Simulation summary

prereactive complex in the gas-phase abstraction reaction of RuH2(PF3)4 with NH2 forming RuH(PF3)4 and NH3, doublet spin state / ωB97X-D3(BJ) / length of the Ru–H bond that is cleaved in the reaction: 1.63 Å / Mayer bond index of the Ru-H bond that the reaction cleaves: 0.82 / distance between the N and H atoms that become bonded in the reaction: 2.67 Å / Mayer bond order of the new N–H bond made by the reaction: 0.00
exchange reaction RuH2Cl2(g) + SiH4(g) → RuH3Cl(g) + SiH3Cl(g) / ωB97X-D3(BJ) (remark: a species has a lower, rearranged form; a species is a high-lying singlet, not what would really form) / newly formed Ru–H bond distance in product 1: 1.52 Å / first-product Mayer bond order for the newly created Ru–H bond: 0.82 / Hirshfeld partial charge on the Ru atom of the first product: 0.36 e